First-principles data

Compound	Method	Remark	Static dielectric constant
a-AlSiON (22 at.% Al, 18 at.% Si, 42 at.% O and 18 at.% N)	DFT-r2SCAN	a learned potential made the glass	7.58